First-principles data

crystal & symmetry & system & functional & calculated lowest direct band-gap energy E$_{dir}$ [eV] \\
\hline
orthorhombic IrSbTe(100) slab & Pca2$_1$ & 12.8 Å slab & DFT (LDA) & 0.376 \\